First-principles data

## monoclinic ZrO2, F–Nb complex (F_O–Nb_Zr), charge +1, spin 1/2, on the O site with 3 Zr at a mean 2.09 Å, about C1 symmetry, nucleus: Zr with 7 O at 2.05 to 2.31 Å, 3.5 Å from the atom with the most spin
DD-PBE0 on HSE06 geometries results
remark: hardly checked against measurements for such a metal; the isotropic part lacks core polarization
axial ⁹¹Zr hyperfine coupling b (A∥ = a + 2b): -0.39 MHz

## HfZrO4 (Pc), Y on Zr's site next to interstitial H, polar orthorhombic phase, Hf and Zr in alternate (001) planes, charge -1, spin 1/2, about C1 symmetry, nucleus: Zr with 7 O at 2.04 to 2.31 Å, 3.55 Å from the atom with the most spin
HSE06 results
remark: hardly checked against measurements for such a metal; this charge is never the stable one; the orbital term is left out, and may be large; the isotropic part lacks core polarization
axial ⁹¹Zr hyperfine coupling b (A∥ = a + 2b): -0.72 MHz